We ran HSE06 hybrid DFT on a (10$\bar{1}$0)-oriented hexagonal WCo$_{5}$ surface [P$\bar{6}$2m] (3.8 Å thick layer) (remark: doubtful: it includes the strain energy of another functional's geometry) and found that its surface energy γ is 1.82 J/m^2. When a (0 0 1)-oriented orthorhombic TiNb$_{2}$Si$_{6}$ surface [C222] (19.7 Å thick layer) is calculated with PET-OMat-S (machine-learned potential), the surface energy γ is 1.87 J/m^2. We ran r2SCAN+D3(BJ)-ATM on a (0 1 0)-oriented orthorhombic Ba$_{2}$AuCu surface [Amm2] (9.1 Å thick layer) (remark: doubtful: it includes the strain energy of another functional's geometry) and found that its surface energy γ is 0.66 J/m^2. When a (1 1 0)-oriented orthorhombic Fe$_{5}$Pt$_{4}$Ni surface [Pmmm] (6.5 Å thick layer) is calculated with HSE06 hybrid DFT (remark: doubtful: it includes the strain energy of another functional's geometry), the surface energy γ is 1.79 J/m^2.